1. (100)-oriented zinc-blende aluminium antimonide surface, terminated by half a layer of Al, with Sb beneath, from the bulk band edges: r²SCAN+rVV10 conduction band minimum below the vacuum level 3.67 eV [expt.: AlSb (F-43m): electron affinity = 3.64 eV]
2. Cu2Al2Se3S (C2, No. 5), missing Cu atom: r²SCAN with HSE06 band edges acceptor ionization energy (0/-) 0.12 eV, (0/-) acceptor level below the conduction band 2.34 eV
3. Cu6As4S9 (P1), As on Cu's site, site 1a at 0.13 0.05 0.4, in the growth that favours it most: r²SCAN with HSE06 band edges (remark: further charges may be stable) formation energy in the +2 charge state with the Fermi level at the valence band maximum 1.21 eV
4. SiSe2 (I4/mcm), B on Si's site: DD-RSH-CAM acceptor ionization energy (0/-) 1.22 eV, (0/-) acceptor level below the conduction band 2.06 eV
5. Pb3GeO5 (P21, No. 4), substitutional C on the O site, site 2a at 0.2 0.54 0.4: r²SCAN with HSE06 band edges unpaired electron count at charge +4 0.00, unpaired electron count at charge +2 0.00, unpaired electron count at charge 0 0.00, unpaired electron count at charge -1 1, unpaired electron count at charge -2 0.00
6. β-trisilicon tetranitride, pair made of an O interstitial defect and substitutional Ge on the Si site: HSE06 (remark: the host may rearrange around Ge_Si–O_i(-2)) net spin magnetic moment ms at defect charge -2 0 μB
7. (100)-oriented Ru2AlSn surface (Fm-3m, No. 225), terminated by half a layer of Ru, with AlSn beneath: r2SCAN average surface stress (fxx + fyy)/2 (positive in tension) 1.5 N/m
8. Mg4TeSe2S (P-4m2), (100) surface, ending in Mg2TeS over Mg2Se2, from the bulk band edges: r²SCAN+rVV10 conduction band minimum below the vacuum level 3.36 eV
9. cubic Y2O3 (Ia-3), Ge on Y's site next to a vacancy of O: PBE0 (remark: some electrons of Ge_Y(-3) may be the host's own) binding energy Eb (Ge_Y′′′ + v_O^{×} ⇌ (Ge_Y–v_O)′′′, isolated defects minus complex) 1.86 eV
10. CsCl-type ruthenium monosilicide (Pm-3m, No. 221), isolated P impurity: r2SCAN (remark: it replaces Si; with a chemical potential of -1.3 eV for the replaced atom) solution energy E_sol (elemental solute reference) -0.21 eV
11. Sc4GeS2 (Cmcm): r2SCAN formation energy -1.54 eV atom⁻¹
12. (321)-oriented La2NbO5 surface (I4/m, No. 87), O-terminated, with O and LaNbO beneath, from the bulk band edges: r2SCAN valence band maximum below the vacuum level 5.72 eV